First-principles data

Task: estimate the r2SCAN+rVV10 result for the reaction [C4H9S]* + AlHMe2 → Me* + [C4H9S]AlHMe (AlHMe2 = hydridodimethylaluminium) at a full inhibitor layer of butanethiol (bound by BuSH → C4H9S* + ½ H2; 5.6 per nm²), less one molecule per cell, on clean (100) surface of TiN (1.78 nm² surface unit cell) (remark: not checked against measurements; other bonds change too; the reference layer relaxed to a lower form).
Answer: reaction energy (from the separated reactants to the separated products) 0.90 eV

Task: estimate the rev-vdW-DF2//r2SCAN+rVV10 result for the reaction Ru(tmm)(CO)3 → Ru(tmm)(CO)2* + CO* (Ru(tmm)(CO)3 = tricarbonyl(trimethylenemethane)ruthenium) at a full inhibitor layer of benzenethiol (bound by PhSH → C6H5S* + ½ H2; 1.9 per nm²), less one molecule per cell, on bare Ru(0001) surface (1.57 nm² surface unit cell) (remark: not checked against measurements; the inhibitors move aside, over an unknown barrier).
Answer: reaction energy (from the separated reactants to the adsorbed products) -3.36 eV

Task: estimate the ωB97M-V//r2SCAN+rVV10 result for the reaction O-H* + Hf(NMe2)4 → O-Hf(NMe2)3* + HNMe2 (Hf(NMe2)4 = tetrakis(dimethylamido)hafnium) on aminated monoclinic HfO2(001), with 3.8 bridging NH2 and 3.8 bridging OH per nm² (1.06 nm² cell) (remark: not checked against measurements; the slab has a lower form).
Answer: reaction energy (from the separated reactants to the adsorbed products) -1.70 eV, reaction energy (from the separated reactants to the separated products) -1.39 eV, reaction energy (from the separated reactants to the separated products, with the surface annealed) -2.36 eV and desorption energy of the gaseous product 0.31 eV

Task: estimate the ωB97M-V//r2SCAN+rVV10 result for the reaction O-H* + Mn(iPr-amd)2 → O-Mn(iPr-amd)* + HiPr-amd (Mn(iPr-amd)2 = bis(N,N'-diisopropylacetamidinato)manganese) on SiOCH model surface of methylated a-SiO2 (2.8 Si-CH3/nm², 1.4 OH/nm²) (1.45 nm² surface unit cell) (remark: not checked against measurements; one patch of a glass that a learned potential made; the slab may have a lower form).
Answer: reaction energy (from the separated reactants to the adsorbed products) -2.16 eV, reaction energy (from the separated reactants to the separated products) -0.36 eV and desorption energy of the gaseous product 1.80 eV

Q: What does r2SCAN+rVV10 give for the reaction [C4H7O]* + MoF6 → F* + [C4H7O]MoF5* at a full inhibitor layer of butanal (bound by butanal → C4H7O* + ½ H2; 5.9 per nm²) on bare Mo(110) surface (1.54 nm² surface unit cell) (remark: not checked against measurements; other bonds change too)?
A: The reaction energy (from the separated reactants to the adsorbed products) is -1.14 eV.

Q: What does optB88-vdW//r2SCAN+rVV10 give for the reaction HfCp(NMe2)3 → C11H22HfN3* + H* (by C-H scission; HfCp(NMe2)3 = (cyclopentadienyl)tris(dimethylamido)hafnium) at a full inhibitor layer of thiophene (bound by thiophene → C4H3S* + ½ H2; 4.7 per nm²), less one molecule per cell, on bare Cu(111) surface (1.48 nm² surface unit cell) (remark: not checked against measurements; a product has no bond to the surface, and might desorb)?
A: The reaction energy (from the separated reactants to the adsorbed products) is -0.12 eV.

Q: What does r2SCAN+rVV10 give for the reaction C6H9* + H2 → BuCCH + H* at a full inhibitor layer of 1-hexyne (bound by BuCCH → C6H9* + ½ H2; 5.4 per nm²) on bare W(110) (1.48 nm² cell) (remark: this method missed its lab check on layers' densities and losses)?
A: The reaction energy (from the separated reactants to the adsorbed products) is -1.44 eV, the reaction energy (from the separated reactants to the separated products) is 2.81 eV, the reaction energy (from the separated reactants to the separated products, with the surface annealed) is 2.60 eV and the desorption energy of the gaseous product is 4.25 eV.